Simulation summary

## SnZnO2 (space group P4mm)
PBE+D3 results
remark: without LO-TO splitting
top optical phonon: 572 cm⁻¹